DFT results

crystal & case & theory & nearest-neighbor H-Y distance (charge state +1) [angstrom] & distance of the H atom from the lattice site, charge +1 [angstrom] & nearest-neighbor H-Y distance (charge state -1) [angstrom] & distance of the H atom from the lattice site, charge -1 [angstrom] \\
\hline
C-type Y$_2$O$_3$ & H dopant on an O site (HO) & HSE06 & 2.35 & 0.03 & 2.28 & 2.32 \\